Computed values

| formula | space group | method | remark | ω_max(Γ) [cm^-1] |
|---|---|---|---|---|
| TaNb2P3 | P3m1 | PET-MAD-S 1.6 (machine-learned potential) | without LO-TO splitting | 456 |